DFT results

Formula & Case & Theory & Remark & Average E_seg per solute atom with respect to the preferred site in bulk Cu, negative if bound [eV] \\
\hline
S at the asymmetric 52.2° grain boundary (3 -4 0)/(2 -11 10) (Σ75) in fcc Cu & lowest arrangement found, 4.17 solute atoms per nm² & RPBE & not checked against measurements; the solute changed the boundary's structure; a lower structure may exist & -0.93 \\